DFT results

formula & case & method & remark & result \\
\hline
Cu solute at the bcc Mo Σ17(530)[001] STGB & substitutional solute on the Mo site, 1.15 atoms nm⁻² & r2SCAN + Landauer transport & this method missed its lab check on pure metals' clean boundaries; may not be converged & RA_doped − RA_clean -0.060 fΩ m²; specific resistance (resistance × area) 0.800 fΩ m²; 1 − T̄ (T̄ = mean electron transmission probability) 48.9 %; G/A (Landauer) 0.6113 ×10¹⁵ S/m² \\
O guest atom in an interstitial hole of the asymmetric 86° (8 9̄ 1 5)/(4 3̄ 1̄ 1̄5) grain boundary of A3 (hcp) Ru & MLFF-screened site, rank 58 out of 143 counting from the most stable, areal solute concentration 0.97 atoms/nm² & r2SCAN + Landauer transport & this method missed its lab check on pure metals' clean boundaries & RA_doped − RA_clean 0.054 fΩ m²; specific resistance (resistance × area) 0.868 fΩ m²; mean electron reflectivity seen from the (8 9̄ 1 5) grain 55.9 %; mean electron reflectivity seen from the (4 3̄ 1̄ 1̄5) grain 61.6 %; G/A (Landauer) 0.6766 ×10¹⁵ S/m² \\
fcc Cu Σ3(111)[11̄0] symmetric tilt GB (coherent twin) with Cl solute & substitutional solute on the Cu site, 6.02 atoms nm⁻² & LAK + Landauer transport & the same calculation in r2SCAN missed its lab check on pure metals' clean boundaries; the solute hardly binds there; the solute's site lies off the boundary plane; the solute changed the boundary's structure; the solute may have parted the grains; may not be converged & RA_doped − RA_clean 7.37 fΩ m²; specific resistance (resistance × area) 7.40 fΩ m²; 1 − T̄ (T̄ = mean electron transmission probability) 89.2 %; G/A (Landauer) 0.1206 ×10¹⁵ S/m² \\